First-principles data

[optB88-vdW//rev-vdW-DF2] the reaction BH3* + F* → BH2* + HF* on Mo(110) (remark: not checked against measurements): ΔE of reaction with adsorbates at infinite separation = 1.56 eV
[transition-state theory on rev-vdW-DF2//r2SCAN+rVV10] amorphous Si3N4 with surface densities of 4.3 NH2 and 4.3 NH per nm², reaction N-H* + Hf(NMe2)4 → N-Hf(NMe2)3* + HNMe2 (Hf(NMe2)4 = tetrakis(dimethylamido)hafnium) at a full inhibitor layer of butylamine (bound by BuNH2 → C4H11N*; 1.7 per nm²), surface cell area 1.16 nm², p = 10 Pa (remark: not checked against measurements; its edge-sharing tetrahedra may be unusually reactive; one patch of a glass that a learned potential made; the reference layer relaxed to a lower form; the slab has a lower form; with estimated vibrations): log10 of the net rate per site in s⁻¹ at 150 °C, for this reaction in the absence of competing ones = -1.5, log10 of the net rate per site in s⁻¹ at 250 °C, for this reaction in the absence of competing ones = -2.6, log10 of the net rate per site in s⁻¹ at 350 °C, for this reaction in the absence of competing ones = -3.3
[ωB97M-V//ωB97X-D3(BJ)] gas-phase dissociative ionization e⁻ + Si(O)Me2 → SiMe2⁺ + O + 2 e⁻ (remark: not checked against measurements): minimum energy thermochemically required for the reaction at 0 K = 14.27 eV
[r²SCAN] amorphous InGaZnO4 cooled from the melt at 3 K/ps, O atom (bonded to 2 In and 1 Ga; 3.87 Å from the defect) at interstitial H (charge -1; as a hydroxyl; nearest metals Zn at 2.3 Å, Zn at 2.5 Å, In at 2.6 Å, In at 2.6 Å and Ga at 3.0 Å) (remark: such values missed their lab check; a learned potential made the glass; it may ionize in a larger cell; metals trap two of the electrons, and in HSE06 such forms are almost never as stable as charge +1): nuclear quadrupole coupling constant C_Q of ¹⁷O = 5.65 MHz, asymmetry parameter η of the electric field gradient tensor = 0.08